DFT results

Th2N2S in P-3m1 by DFT (r2SCAN) → formation energy -2.27 eV per atom